First-principles data

| compound | system | theory | remark | result |
|---|---|---|---|---|
| the aqueous cleavage of the Hf-O bond of Hf(OH)F2-OHf(OH)3 (a cluster model of HfO2) by F⁻ | 3 further explicit waters, etchant at 1 mol/L, a path on which the metal first binds the new group | ωB97M-V/C-PCM//B3LYP-D4 | this method missed its lab check; the metal has fewer neighbors than in many solids, so may react far more easily than its film; the metal may hold too few waters; ωB97M-V's barriers on metals are below measured ones; forms with a further bridge, which can be much lower, were left out | Δ‡G at 25 °C (greatest increase from the reactants or any preceding local minimum) 86.9 kJ mol⁻¹; common logarithm of the transition-state theory (TST) rate per bond per second in 1 molar etchant at 25 °C -2.4 |
| the aqueous cleavage of the Ge-Ge bond of GeH-Ge at a corner of a ten-atom cage cut from germanium and capped with H, as on a (111) face (a cluster model of germanium) by HF | 3 further explicit waters, etchant at 1 mol/L, dissociative path | ωB97M-V/SMD//B3LYP-D4 | this method missed its lab check; ωB97M-V's barriers for Ge and SiGe are far above those from measured etch rates | Δ‡G at 25 °C (greatest increase from the reactants or any preceding local minimum) 177.1 kJ mol⁻¹; common logarithm of the transition-state theory (TST) rate per bond per second in 1 molar etchant at 25 °C -18.2; dilute-limit log k at 25 °C (k = second-order Eyring rate constant per bond in M⁻¹ s⁻¹) -18.2 |
| the aqueous cleavage of the Ge-O bond of GeF3-OSiH3 (a cluster model of SiGe's oxide) by acid hydrolysis with H3O⁺ | 3 further explicit waters, etchant at 1 mol/L, an alternative to the lowest path found, associative path | PBE0-D3(BJ)/SMD//B3LYP-D4 | this method missed its lab check; rough, as a constrained structure stands in for a saddle; the vibrations don't confirm a saddle | Δ‡G at 25 °C (greatest increase from the reactants or any preceding local minimum) 52.1 kJ mol⁻¹ |
| breaking of the Si-N bond by HF2⁻(aq) in SiN_x modeled as the cluster Si(OH)3-NH2 | with 6 extra explicit water molecules and 1 M etchant, via an associative route | ωB97M-V/C-PCM//B3LYP-D4 | this method missed its lab check; ωB97M-V's Si-N barriers are far below those from measured etch rates | Δ‡G at 25 °C (greatest increase from the reactants or any preceding local minimum) 28.4 kJ mol⁻¹; common logarithm of the transition-state theory (TST) rate per bond per second in 1 molar etchant at 25 °C 7.8 |
| Si–Si bond oxidation by ClO⁻ in water at a SiHF-Si edge site of the H-capped Si10 cage cluster modeling Si(100) | 3 more waters included explicitly, 1 mol dm⁻³ etchant, oxidation proceeds stepwise | ωB97M-V/SMD//B3LYP-D4 | this method missed its lab check; only the oxidant's O transfer was searched, and its Cl transfer may be much faster | Δ‡G at 25 °C (greatest increase from the reactants or any preceding local minimum) 36.7 kJ mol⁻¹; common logarithm of the transition-state theory (TST) rate per bond per second in 1 molar etchant at 25 °C 6.4; dilute-limit log k at 25 °C (k = second-order Eyring rate constant per bond in M⁻¹ s⁻¹) 6.4 |
| HF2⁻ attack on a Zr(OH)3-OZr(OH)3 cluster representing ZrO2 with Zr–O bond rupture in aqueous medium | 4 extra explicit H2O, [etchant] = 1 M, incoming ligand coordinates to the metal first | LC-ωPBE-D3(BJ)/SMD//B3LYP-D4 | this method missed its lab check; the metal has fewer neighbors than in many solids, so may react far more easily than its film; the metal may hold too few waters; ωB97M-V's barriers on metals are below measured ones; forms with a further bridge, which can be much lower, were left out | Δ‡G at 25 °C (greatest increase from the reactants or any preceding local minimum) 58.4 kJ mol⁻¹; common logarithm of the transition-state theory (TST) rate per bond per second in 1 molar etchant at 25 °C 2.6 |
| the aqueous cleavage of the Sn-O bond of Sn(CH3)(OH)2-OSn(OH)2CH3 (a cluster model of a tin-oxo resist) by HF2⁻ | 3 further explicit waters, etchant at 1 mol/L, an alternative to the lowest path found, a path on which the metal first binds the new group | LC-ωPBE-D3(BJ)/SMD//B3LYP-D4 | this method missed its lab check; the metal has fewer neighbors than in many solids, so may react far more easily than its film; the metal may hold too few waters; ωB97M-V's barriers on metals are below measured ones; forms with a further bridge, which can be much lower, were left out | Δ‡G at 25 °C (greatest increase from the reactants or any preceding local minimum) 27.7 kJ mol⁻¹ |
| Ge-Si bond-breaking step in wet etching of SiGe (modeled by the Ge(SiH3)(OH)2-SiH3 cluster) by liquid water | associative pathway in pure water, 4 extra explicit H2O | ωB97M-V/SMD//B3LYP-D4 | this method missed its lab check; ωB97M-V's barriers for Ge and SiGe are far above those from measured etch rates | Δ‡G at 25 °C (greatest increase from the reactants or any preceding local minimum) 157.3 kJ mol⁻¹; decadic logarithm of the Eyring–Polanyi rate per bond in s⁻¹ at 25 °C in neat water -14.8 |
| the aqueous cleavage of the Si-Si bond of SiH2(NH2)-SiH3 (a cluster model of silicon-rich nitride) by F⁻ | 3 further explicit waters, etchant at 1 mol/L, an alternative to the lowest path found, associative path | PBE0-D3(BJ)/SMD//B3LYP-D4 | this method missed its lab check; rough, as a constrained structure stands in for a saddle | Δ‡G at 25 °C (greatest increase from the reactants or any preceding local minimum) 74.4 kJ mol⁻¹ |
| the aqueous cleavage of the Si-O bond of Si(OH)2F-OSi(OH)3 (a cluster model of SiO2) by HF2⁻ | no further explicit waters, etchant at 1 mol/L, associative path | DLPNO-CCSD(T)/CBS//B3LYP-D4 plus ωB97M-V/SMD solvation | this method missed its lab check; with so few waters the barrier may be far off | Δ‡G at 25 °C (greatest increase from the reactants or any preceding local minimum) 39.4 kJ mol⁻¹; common logarithm of the transition-state theory (TST) rate per bond per second in 1 molar etchant at 25 °C 5.9 |
| aqueous cleavage of the Si-Ge bond of Si(OH)2-Ge on an edge of a ten-atom cage cut from silicon and capped with H, as on a (100) face, with Si elsewhere (a cluster model of SiGe) by F⁻ | with 3 extra explicit water molecules and 1 M etchant, via an associative route | ωB97M-V/C-PCM//B3LYP-D4 | this method missed its lab check; ωB97M-V's barriers for Ge and SiGe are far above those from measured etch rates | Δ‡G at 25 °C (greatest increase from the reactants or any preceding local minimum) 28.1 kJ mol⁻¹; common logarithm of the transition-state theory (TST) rate per bond per second in 1 molar etchant at 25 °C 7.9 |
| the aqueous cleavage of the Si-O bond of Si(OH)3-OSi(CH3)3 (a cluster model of a silylated oxide or low-k film) by water (helped by H3PO4) | 3 further explicit waters, etchant at 1 mol/L, an alternative to the lowest path found, associative path | r2SCAN-D4/SMD//B3LYP-D4 | this method missed its lab check; a structure keeps a stray imaginary mode; the vibrations don't confirm a saddle | Δ‡G at 25 °C (greatest increase from the reactants or any preceding local minimum) 77.6 kJ mol⁻¹ |
| HF2⁻ attack on a SnF3-OSn(OH)3 cluster representing SnO2 with Sn–O bond rupture in aqueous medium | +3 explicit H₂O, c(etchant) = 1 mol/L, metal first coordinates the entering group, alternative to the most favorable path found | ωB97M-V/SMD//B3LYP-D4 | this method missed its lab check; the metal has fewer neighbors than in many solids, so may react far more easily than its film; the metal may hold too few waters; ωB97M-V's barriers on metals are below measured ones; forms with a further bridge, which can be much lower, were left out | Δ‡G at 25 °C (greatest increase from the reactants or any preceding local minimum) 81.6 kJ mol⁻¹ |
| aqueous oxidation of the Si-Si bond of SiF3-SiH2BH3⁻ (a cluster model of boron-doped silicon) by HO2⁻ | 3 more waters included explicitly, 1 mol dm⁻³ etchant, oxidation proceeds stepwise | ωB97M-V/SMD//B3LYP-D4 | this method missed its lab check; continuum solvation is poor at so high a charge | Δ‡G at 25 °C (greatest increase from the reactants or any preceding local minimum) 40.7 kJ mol⁻¹; common logarithm of the transition-state theory (TST) rate per bond per second in 1 molar etchant at 25 °C 5.7 |
| splitting of Zn(OH)(H2O)2-OIn(OH)2(H2O) at the Zn-O linkage by aqueous H3PO4 etchant (cluster model for IGZO, ITO and other In, Ga, Zn or Sn oxides) | +3 explicit H₂O, c(etchant) = 1 mol/L, metal first coordinates the entering group, alternative to the most favorable path found | LC-ωPBE-D3(BJ)/SMD//B3LYP-D4 | this method missed its lab check; the metal has fewer neighbors than in many solids, so may react far more easily than its film; the metal may hold too few waters; ωB97M-V's barriers on metals are below measured ones; forms with a further bridge, which can be much lower, were left out | Δ‡G at 25 °C (greatest increase from the reactants or any preceding local minimum) 31.5 kJ mol⁻¹ |
| OH⁻ attack on an In(OH)2(H2O)-AsH2 cluster representing InAs with In–As bond rupture in aqueous medium | with 1 more explicit water and 1 M etchant, by hydrolysis | LC-ωPBE-D3(BJ)/SMD//B3LYP-D4 | this method missed its lab check; the metal has fewer neighbors than in many solids, so may react far more easily than its film; the metal may hold too few waters; with so few waters the barrier may be far off; ωB97M-V's barriers on metals are below measured ones | Δ‡G at 25 °C (greatest increase from the reactants or any preceding local minimum) 105.4 kJ mol⁻¹; common logarithm of the transition-state theory (TST) rate per bond per second in 1 molar etchant at 25 °C -5.7 |